{"formula": "Mg1 Si2", "sg": "R-3m", "case": "+1.6% uniaxial strain parallel to [0001]", "xc": "DFT (PBEsol)", "V/N [Å3/atom]": 19}